First-principles data

Ge(100)-(2×1), with one Cl on each dimer atom, after adsorbing 3.1 O per nm², 1.28 nm² cell; r²SCAN+rVV10 (remark: a rebuilt layer, which a real surface needn't reach); mean Bader charge of added O bonded to 2 Ge -1.26 e; mean length of the O-Ge bonds formed by added O with Ge coordination number 2 1.776 angstrom